When orthorhombic WO<sub>2</sub> is calculated with r²SCAN+U, Reuss's bound at 300 K, the r2SCAN+U Reuss bulk modulus B<sub>R</sub> at room temperature is 223.9 GPa.